Relaxed structures from a DFT study of the step O-H* + MoO2Cl2 → O-MoO2Cl* + HCl on AlN(10-10), with one OH on each top Al and one H on each top N

They can include metastable forms, forms that only their symmetry keeps from distorting, and reference structures, such as a clean host or a free molecule. Many lattices were held, and may come from another functional. Learned potentials proposed many of the starting structures, and made any amorphous part.

A slab (48 Al, 1 Cl, 23 H, 1 Mo, 48 N and 14 O atoms), relaxed in r2SCAN+rVV10 with the first 66 atoms held:
135
Lattice="10.556 0 0 -4.6852 8.7729 0 0 0 26" pbc="T T F"
H 3.759 1.331 4.75
H 6.495 2.793 4.751
H -1.322 4.256 4.75
H 1.415 5.717 4.751
H 4.154 7.18 4.75
H -3.665 8.642 4.751
O 1.744 0.235 5.271
O 4.482 1.697 5.271
O 7.219 3.159 5.271
O -0.599 4.622 5.271
O 2.139 6.083 5.271
O 4.877 7.546 5.271
H 8.129 1.276 6.045
H 0.311 2.738 6.045
H 3.049 4.2 6.045
H 5.787 5.662 6.045
H -2.032 7.125 6.045
H 0.706 8.587 6.045
Al 1.382 0.71 6.9
Al 4.12 2.172 6.9
Al 6.857 3.634 6.9
Al -0.961 5.096 6.9
Al 1.777 6.558 6.9
Al 4.515 8.021 6.9
N 8.305 0.917 6.991
N 0.487 2.38 6.991
N 3.225 3.842 6.991
N 5.963 5.304 6.991
N -1.856 6.766 6.991
N 0.882 8.228 6.991
Al 6.636 0.75 7.838
N 3.014 0.944 7.822
Al -1.182 2.212 7.838
N 5.751 2.406 7.822
Al 1.556 3.675 7.838
N 8.489 3.868 7.822
Al 4.293 5.137 7.838
N 0.671 5.33 7.822
Al -3.525 6.599 7.838
N 3.409 6.792 7.822
Al -0.787 8.061 7.838
N -4.409 8.254 7.822
Al 0 -0.001 9.611
N 6.924 0.212 9.618
Al 2.738 1.462 9.611
N -0.894 1.675 9.618
Al 5.475 2.924 9.611
N 1.844 3.137 9.618
Al -2.343 4.386 9.611
N 4.582 4.599 9.618
Al 0.395 5.848 9.611
N -3.237 6.061 9.618
Al 3.133 7.31 9.611
N -0.499 7.523 9.618
Al 5.278 0.001 10.518
N 1.645 0.212 10.512
Al 8.015 1.463 10.518
N 4.383 1.675 10.512
Al 0.197 2.925 10.518
N 7.121 3.137 10.512
Al 2.935 4.387 10.518
N -0.697 4.599 10.512
Al 5.673 5.849 10.518
N 2.041 6.061 10.512
Al -2.145 7.311 10.518
N 4.778 7.523 10.512
Al 1.366 0.731 12.3
N 8.292 0.943 12.306
Al 4.108 2.195 12.3
N 0.472 2.405 12.306
Al 6.844 3.657 12.302
N 3.214 3.869 12.306
Al -0.975 5.118 12.301
N 5.952 5.332 12.309
Al 1.766 6.58 12.301
N -1.869 6.791 12.307
Al 4.5 8.042 12.302
N 0.872 8.254 12.304
Al 6.647 0.73 13.207
N 3.015 0.942 13.193
Al 9.38 2.196 13.205
N 5.754 2.405 13.2
Al 1.566 3.657 13.203
N -2.068 3.873 13.205
Al 4.305 5.12 13.209
N 0.673 5.33 13.196
Al -3.513 6.58 13.211
N 3.409 6.794 13.205
Al -0.774 8.042 13.195
N 6.147 8.252 13.2
Al 10.536 0.025 14.976
N 6.917 0.209 14.996
Al 2.727 1.492 14.968
N 9.649 1.673 14.988
Al 5.465 2.948 14.98
N 1.842 3.139 14.985
Al -2.354 4.408 14.988
N 4.589 4.606 14.992
Al 0.395 5.862 14.977
N -3.229 6.072 15.012
Al 3.121 7.328 14.99
N -0.493 7.52 14.979
N 1.651 0.205 15.81
N 4.396 1.649 15.816
N 7.133 3.115 15.83
N -0.681 4.572 15.813
N 2.06 6.03 15.829
N 4.794 7.502 15.833
Al 8.017 1.441 15.917
Al 0.206 2.894 15.904
Al 2.949 4.357 15.917
Al 5.681 5.832 15.928
Al -2.129 7.328 15.882
Al 0.591 8.756 15.897
H 1.466 0.553 16.76
H 4.183 2.008 16.758
H 6.928 3.455 16.779
H -0.77 4.837 16.799
H 1.847 6.299 16.798
H 4.585 7.857 16.776
O 8.145 0.832 17.535
O 0.338 2.308 17.525
O 3.17 3.731 17.511
O 5.857 5.237 17.544
O -1.819 7.043 17.574
O 0.737 8.206 17.553
H 8.798 1.235 18.117
H 0.9 2.795 18.139
H 3.815 4.154 18.086
H 1.451 8.606 18.072
H 6.393 5.654 18.222
O 0.484 5.551 18.482
Mo -0.652 6.727 18.973
O -1.674 5.903 20.032
Cl 0.16 8.294 20.45

A slab (48 Al, 1 Cl, 23 H, 1 Mo, 48 N and 14 O atoms), relaxed in rev-vdW-DF2 with the first 66 atoms held:
135
Lattice="10.556 0 0 -4.6852 8.7729 0 0 0 26" pbc="T T F"
H 3.759 1.331 4.75
H 6.495 2.793 4.751
H -1.322 4.256 4.75
H 1.415 5.717 4.751
H 4.154 7.18 4.75
H -3.665 8.642 4.751
O 1.744 0.235 5.271
O 4.482 1.697 5.271
O 7.219 3.159 5.271
O -0.599 4.622 5.271
O 2.139 6.083 5.271
O 4.877 7.546 5.271
H 8.129 1.276 6.045
H 0.311 2.738 6.045
H 3.049 4.2 6.045
H 5.787 5.662 6.045
H -2.032 7.125 6.045
H 0.706 8.587 6.045
Al 1.382 0.71 6.9
Al 4.12 2.172 6.9
Al 6.857 3.634 6.9
Al -0.961 5.096 6.9
Al 1.777 6.558 6.9
Al 4.515 8.021 6.9
N 8.305 0.917 6.991
N 0.487 2.38 6.991
N 3.225 3.842 6.991
N 5.963 5.304 6.991
N -1.856 6.766 6.991
N 0.882 8.228 6.991
Al 6.636 0.75 7.838
N 3.014 0.944 7.822
Al -1.182 2.212 7.838
N 5.751 2.406 7.822
Al 1.556 3.675 7.838
N 8.489 3.868 7.822
Al 4.293 5.137 7.838
N 0.671 5.33 7.822
Al -3.525 6.599 7.838
N 3.409 6.792 7.822
Al -0.787 8.061 7.838
N -4.409 8.254 7.822
Al 0 -0.001 9.611
N 6.924 0.212 9.618
Al 2.738 1.462 9.611
N -0.894 1.675 9.618
Al 5.475 2.924 9.611
N 1.844 3.137 9.618
Al -2.343 4.386 9.611
N 4.582 4.599 9.618
Al 0.395 5.848 9.611
N -3.237 6.061 9.618
Al 3.133 7.31 9.611
N -0.499 7.523 9.618
Al 5.278 0.001 10.518
N 1.645 0.212 10.512
Al 8.015 1.463 10.518
N 4.383 1.675 10.512
Al 0.197 2.925 10.518
N 7.121 3.137 10.512
Al 2.935 4.387 10.518
N -0.697 4.599 10.512
Al 5.673 5.849 10.518
N 2.041 6.061 10.512
Al -2.145 7.311 10.518
N 4.778 7.523 10.512
Al 1.368 0.729 12.314
N 8.291 0.945 12.319
Al 4.109 2.193 12.314
N 0.471 2.407 12.319
Al 6.845 3.654 12.317
N 3.214 3.871 12.319
Al -0.974 5.116 12.316
N 5.951 5.333 12.322
Al 1.767 6.578 12.315
N -1.87 6.793 12.319
Al 4.501 8.039 12.316
N 0.872 8.255 12.316
Al 6.649 0.727 13.235
N 3.015 0.942 13.221
Al 9.381 2.193 13.234
N 5.753 2.406 13.229
Al 1.568 3.653 13.23
N -2.069 3.874 13.235
Al 4.307 5.117 13.237
N 0.672 5.331 13.224
Al -3.512 6.576 13.239
N 3.408 6.795 13.234
Al -0.772 8.039 13.223
N 6.146 8.253 13.228
Al 10.536 0.021 15.014
N 6.916 0.212 15.036
Al 2.729 1.488 15.006
N 9.647 1.676 15.029
Al 5.467 2.944 15.019
N 1.842 3.141 15.025
Al -2.352 4.404 15.03
N 4.589 4.609 15.033
Al 0.397 5.858 15.016
Al 3.123 7.324 15.03
N -0.494 7.522 15.02
N -3.231 6.073 15.053
N 1.649 0.207 15.866
N 4.394 1.651 15.873
N 7.132 3.117 15.891
N -0.681 4.573 15.875
N 2.059 6.03 15.889
Al -2.129 7.326 15.939
N 4.793 7.504 15.892
Al 8.018 1.439 15.977
Al 0.209 2.89 15.962
Al 2.952 4.354 15.974
Al 5.682 5.831 15.987
Al 0.592 8.754 15.955
H 1.455 0.569 16.821
H 4.172 2.025 16.818
H 6.917 3.473 16.843
H 4.573 7.876 16.837
H -0.776 4.854 16.866
H 1.839 6.318 16.861
O 8.154 0.81 17.604
O 0.347 2.278 17.59
O 3.178 3.707 17.577
O 5.859 5.214 17.612
O -1.821 7.034 17.644
O 0.754 8.193 17.621
H 1.478 8.604 18.137
H 8.816 1.226 18.187
H 0.908 2.777 18.212
H 3.832 4.143 18.153
H 6.391 5.647 18.299
O 0.481 5.537 18.591
Mo -0.664 6.728 19.065
O -1.704 5.911 20.132
Cl 0.148 8.316 20.526

A slab (48 Al, 1 Cl, 23 H, 1 Mo, 48 N and 14 O atoms), relaxed in PBEsol with the first 66 atoms held:
135
Lattice="10.556 0 0 -4.6852 8.7729 0 0 0 26" pbc="T T F"
H 3.759 1.331 4.75
H 6.495 2.793 4.751
H -1.322 4.256 4.75
H 1.415 5.717 4.751
H 4.154 7.18 4.75
H -3.665 8.642 4.751
O 1.744 0.235 5.271
O 4.482 1.697 5.271
O 7.219 3.159 5.271
O -0.599 4.622 5.271
O 2.139 6.083 5.271
O 4.877 7.546 5.271
H 8.129 1.276 6.045
H 0.311 2.738 6.045
H 3.049 4.2 6.045
H 5.787 5.662 6.045
H -2.032 7.125 6.045
H 0.706 8.587 6.045
Al 1.382 0.71 6.9
Al 4.12 2.172 6.9
Al 6.857 3.634 6.9
Al -0.961 5.096 6.9
Al 1.777 6.558 6.9
Al 4.515 8.021 6.9
N 8.305 0.917 6.991
N 0.487 2.38 6.991
N 3.225 3.842 6.991
N 5.963 5.304 6.991
N -1.856 6.766 6.991
N 0.882 8.228 6.991
Al 6.636 0.75 7.838
N 3.014 0.944 7.822
Al -1.182 2.212 7.838
N 5.751 2.406 7.822
Al 1.556 3.675 7.838
N 8.489 3.868 7.822
Al 4.293 5.137 7.838
N 0.671 5.33 7.822
Al -3.525 6.599 7.838
N 3.409 6.792 7.822
Al -0.787 8.061 7.838
N -4.409 8.254 7.822
Al 0 -0.001 9.611
N 6.924 0.212 9.618
Al 2.738 1.462 9.611
N -0.894 1.675 9.618
Al 5.475 2.924 9.611
N 1.844 3.137 9.618
Al -2.343 4.386 9.611
N 4.582 4.599 9.618
Al 0.395 5.848 9.611
N -3.237 6.061 9.618
Al 3.133 7.31 9.611
N -0.499 7.523 9.618
Al 5.278 0.001 10.518
N 1.645 0.212 10.512
Al 8.015 1.463 10.518
N 4.383 1.675 10.512
Al 0.197 2.925 10.518
N 7.121 3.137 10.512
Al 2.935 4.387 10.518
N -0.697 4.599 10.512
Al 5.673 5.849 10.518
N 2.041 6.061 10.512
Al -2.145 7.311 10.518
N 4.778 7.523 10.512
Al 1.367 0.728 12.308
N 8.291 0.945 12.313
Al 4.109 2.193 12.307
N 0.471 2.406 12.313
Al 6.845 3.655 12.311
N 3.214 3.87 12.312
Al -0.974 5.116 12.31
N 5.953 5.333 12.316
Al 1.766 6.579 12.309
N -1.87 6.792 12.315
Al 4.501 8.039 12.31
N 0.872 8.255 12.311
Al 6.648 0.727 13.223
N 3.015 0.941 13.206
Al 9.38 2.195 13.22
N 5.754 2.405 13.214
Al 1.568 3.654 13.217
N -2.069 3.876 13.226
Al 4.306 5.119 13.221
N 0.672 5.33 13.212
Al -3.511 6.576 13.231
N 3.407 6.795 13.221
Al -0.772 8.039 13.211
N 6.146 8.25 13.216
Al 10.534 0.019 14.996
N 6.915 0.212 15.021
Al 2.729 1.487 14.986
N 9.646 1.676 15.008
Al 5.466 2.943 14.999
N 1.842 3.14 15.006
Al -2.352 4.405 15.019
N 4.589 4.609 15.009
Al 0.396 5.857 14.999
N -3.23 6.076 15.046
Al 3.121 7.323 15.013
N -0.494 7.522 15.003
N 1.645 0.212 15.845
Al 8.017 1.44 15.949
N 4.392 1.653 15.852
Al 0.209 2.889 15.932
N 7.129 3.117 15.873
Al 2.954 4.353 15.944
N -0.679 4.571 15.857
N 2.059 6.027 15.868
Al -2.129 7.336 15.922
N 4.79 7.505 15.874
Al 0.589 8.758 15.931
Al 5.675 5.831 15.961
H 1.437 0.6 16.79
H 4.152 2.061 16.784
H 6.898 3.492 16.816
H 1.827 6.315 16.84
H 4.554 7.906 16.807
H -0.753 4.859 16.852
O 0.365 2.261 17.55
O 3.228 3.701 17.534
O 8.189 0.794 17.563
O 5.84 5.178 17.572
O -1.792 7.068 17.622
O 0.77 8.187 17.59
H 3.936 4.138 18.047
H 8.872 1.214 18.119
H 1.499 8.598 18.102
H 0.934 2.757 18.166
H 6.356 5.611 18.271
O 0.476 5.527 18.506
Mo -0.612 6.75 19.008
O -1.639 5.971 20.102
Cl 0.287 8.27 20.473
